Computed values

Formula; Symmetry; Case; Method; Remark; Result
ordered In0.5Al0.5Sb; P3m1; +5.4% shear, axes [11-20] and [0001]; DFT (PBEsol); without LO-TO splitting; highest-frequency Γ mode without LO–TO splitting 303 cm-1
CoNbO4; Cmmm; -; DFT (PBEsol); -; "lattice parameter a 6.331 Å; lattice parameter b 6.404 Å; c-axis lattice parameter 2.971 Å; mass per unit volume 5.952 g/cc; average nearest-neighbor distance 1.907 Å; minimum first-shell coordination distance d_min of Co 1.887 Å"
SrSi2; P4332; -; PET-OMat-S (machine-learned potential); -; "G_H 29.98 GPa; VRH-averaged elastic modulus E 76.83 GPa; c11 83.89 GPa; c12 45.84 GPa; c44 40.68 GPa; Hill-averaged Poisson ratio 0.281"
TiMoN2; P-6m2; (0001) biaxial strain, ε = +1%; CHGNet 0.3.0 (machine-learned potential); -; cell volume per atom 10.1 A^3/atom